Simulation summary

bilayer of H-WSeTe (Se-W-Te from the bottom) midway between AbA BaB and AbA CbC stacking, stacking notation starts at the bottom, capitals mark anions
functional: optB86b-vdW
remark: not checked against measurements; sensitive to the choice of valence shells
ΔE relative to AbA BaB stacking: 32.36 meV per unit cell
spacing of the atomic planes bounding the van der Waals gap: 3.474 Å

bilayer of H-WSTe (S-W-Te from the bottom) on H-WSTe (Te-W-S from the bottom) midway between AbA BaB and AbA CbC stacking, stacking notation starts at the bottom, capitals mark anions
functional: HSE06-D3(BJ) on r²SCAN+rVV10 geometries
remark: not checked against measurements; sensitive to the layer spacing, which this method didn't relax
ΔE relative to AbA BaB stacking: 21.62 meV per unit cell